First-principles data

With hybrid DFT (HSE06), we obtain for tetragonal Bi$_4$Ti$_3$O$_{12}$ (bismuth titanate) (I4/mmm) an energy at which optical absorption first reaches 10 per micrometre of 4.417 eV, a reflectance at 589 nm of 19.43 %, an index of refraction at 589 nm of 2.576, a k at 589 nm of 0.000, an index of refraction at 193 nm of 2.554 and a k at 193 nm of 1.882. Measurements on Bi4Ti3O12 (phase not stated) find a refractive index of 2.59 (single crystal). With DSH, we obtain for KBiZr2O6 (R3) an energy at which optical absorption first reaches 10 per micrometre of 6.152 eV, a reflectance at 589 nm of 11.89 %, an index of refraction at 589 nm of 2.053, a k at 589 nm of 0.000, an index of refraction at 193 nm of 2.885 and a k at 193 nm of 0.535. Calculations on SiSSe (P21/c) (+2% uniaxial strain along [001], other dimensions held) with rev-vdW-DF2 yield an energy at which optical absorption first reaches 10 per micrometre of 3.164 eV, a reflectance at 589 nm of 21.57 %, an index of refraction at 589 nm of 2.735, a k at 589 nm of 0.000, an index of refraction at 193 nm of 2.435 and a k at 193 nm of 1.797. With HSE12, we obtain for monoclinic Ta$_3$SBr$_7$ (Cm) (ε_[010] = +1.5%, uniaxial) an energy at which optical absorption first reaches 10 per micrometre of 1.991 eV, a reflectance at 589 nm of 25.41 %, an index of refraction at 589 nm of 2.768, a k at 589 nm of 0.804, an index of refraction at 193 nm of 2.321 and a k at 193 nm of 0.774. With DFT (r2SCAN), we obtain for monoclinic PbHg$_2$S$_3$ (Cc) (constrained to the CdHg$_2$S$_3$ lattice) an energy at which optical absorption first reaches 10 per micrometre of 2.231 eV, a reflectance at 589 nm of 32.24 %, an index of refraction at 589 nm of 3.604, a k at 589 nm of 0.280, an index of refraction at 193 nm of 1.444 and a k at 193 nm of 1.851. With r²SCAN+D3(BJ), we obtain for rhombohedral CsK$_2$Au$_3$Sb$_2$ (R-3m) an energy at which optical absorption first reaches 10 per micrometre of 1.779 eV, a reflectance at 589 nm of 42.48 %, an index of refraction at 589 nm of 4.184, a k at 589 nm of 1.490, an index of refraction at 193 nm of 1.331 and a k at 193 nm of 1.283. With hybrid DFT (HSE06), we obtain for cubic lead titanate (Pm-3m) an energy at which optical absorption first reaches 10 per micrometre of 4.048 eV, a reflectance at 589 nm of 19.71 %, an index of refraction at 589 nm of 2.597, a k at 589 nm of 0.000, an index of refraction at 193 nm of 2.601 and a k at 193 nm of 1.774. In the lab, PbTiO3 (tetragonal, P4mm) shows a refractive index of 2.75 (at 589 nm). Calculations on orthorhombic Be$_2$Zn$_2$STe$_3$ (Pmm2) (P = 0.5 GPa) with DFT-PBEsol yield an energy at which optical absorption first reaches 10 per micrometre of 2.822 eV, a reflectance at 589 nm of 28.23 %, an index of refraction at 589 nm of 3.265, a k at 589 nm of 0.075, an index of refraction at 193 nm of 1.654 and a k at 193 nm of 2.686. With TASK, we obtain for monoclinic Na$_4$Y$_2$ScInS$_8$ (C2/m) ((100) plane strained biaxially by +3%) an energy at which optical absorption first reaches 10 per micrometre of 3.631 eV, a reflectance at 589 nm of 14.64 %, an index of refraction at 589 nm of 2.239, a k at 589 nm of 0.000, an index of refraction at 193 nm of 2.039 and a k at 193 nm of 0.878. With hybrid DFT (HSE06), we obtain for orthorhombic Y$_2$Sc$_2$InN$_5$ (Imm2) an energy at which optical absorption first reaches 10 per micrometre of 2.660 eV, a reflectance at 589 nm of 26.03 %, an index of refraction at 589 nm of 3.083, a k at 589 nm of 0.027, an index of refraction at 193 nm of 2.460 and a k at 193 nm of 1.333. Calculations on trigonal In$_3$Al$_3$P$_2$As$_4$ (P3m1) with DFT-PBEsol yield an energy at which optical absorption first reaches 10 per micrometre of 2.009 eV, a reflectance at 589 nm of 38.68 %, an index of refraction at 589 nm of 4.188, a k at 589 nm of 0.634, an index of refraction at 193 nm of 1.093 and a k at 193 nm of 2.500. With r²SCAN+D3(BJ), we obtain for orthorhombic GaNbF$_8$ (Amm2) (constrained to the InNbF$_8$ lattice) an energy at which optical absorption first reaches 10 per micrometre of 5.334 eV, a reflectance at 589 nm of 6.376 %, an index of refraction at 589 nm of 1.676, a k at 589 nm of 0.000, an index of refraction at 193 nm of 2.142 and a k at 193 nm of 0.353.